Simulation summary

The reaction Si-Si + H2O → Si-OH + H-Si of one molecule with one Si-Si bond in a-SiOₓ (x = 1.75, Si40O70 model) (at one 2.35 Å bond picked for a low product and as typical, with the attacked Si bonded to 3 O and 1 Si, and the leaving Si to 3 O and 1 Si at angles of 102°, 103° and 132° to the bond) was studied in transition-state theory on r2SCAN+rVV10 (remark: not checked against measurements; the glass is a bond-switching model; other bonds change too; may be several orders of magnitude too high; no tunnelling or back reaction), where its log10 of the rate constant in s⁻¹ (once the molecule is beside the bond, 25 °C) equals -27.1 and its log10 of the rate per bond in s⁻¹ (in equilibrium with the gas at 1 bar, 25 °C) equals -27.1.
Within transition-state theory on ωB97M-V//PBE0-D3(BJ) with Lindemann falloff, the gas-phase reaction Al(CH3O)Cl2 → AlHCl2 + HCHO (remark: this method missed its lab check on main-group rates; the saddle lies below the separated products) is found to have a log10 of the rate constant in s⁻¹ (300 °C, in 100 Pa of N2) of -3.8.
The reaction As-Se + H2O → As-OH + H-Se of one molecule with one As-Se bond in amorphous-phase As2Se3 (for cleavage of one 2.52 Å bond selected for a low transition-state energy, where the attacked As has 3 Se neighbors and the departing Se has 2 As neighbors, with an As–Se–As angle of 87°) was studied in transition-state theory on r2SCAN+rVV10 (remark: not checked against measurements; a learned potential made the glass; may be several orders of magnitude too high; no tunnelling or back reaction), where its log10 of the rate constant in s⁻¹ (once the molecule is beside the bond, 25 °C) equals 3.0.
Within r2SCAN+rVV10 + harmonic transition-state theory on rescaled rev-vdW-DF2 geometries and vibrations, F migration toward the Si-terminated (111) face of CoSi2 from below (F coverage 4.0 atoms/nm² (2 per cell), most weakly bound atom moving from its most stable subsurface site (depth ≤ 2.58 Å) to its most stable surface site, the rest staying adsorbed) (remark: not checked against measurements; the thin clean slab is slightly more stable with its upper planes slid; metastable, as a structure with a displaced host atom lies lower) is found to have a log10 of the rate constant in s⁻¹ (200 °C) of 1.3, a log10 of the rate constant in s⁻¹ (300 °C) of 3.4 and a log10 of the rate constant in s⁻¹ (400 °C) of 4.8.